| Formula | Space group | Case | Method | Remark | Result |
|---|---|---|---|---|---|
| PbMgSSe | Pmm2 | - | PET-MAD-S 1.6 (machine-learned potential) | - | enthalpy of formation -0.95 eV per atom |
| tetragonal Ba2O6SnTi | No. 99 | -1% biaxial strain in the (001) plane | DFT-PBE | doubtful | hole effective mass mh* harmonically averaged over directions 1.140 m0 |
| orthorhombic In3Sn | No. 65 | -1.5% biaxial strain in the (010) plane | DFT-PBE | - | volume 27.2 Å³ per atom |
| trigonal In4SSeTe2 | No. 156 | P3m1 order with 25% unlike pairs | PBE+D3(BJ) | doubtful: the gap is so narrow that the bands may be crossed or inverted | calculated band gap Eg 0.10 eV |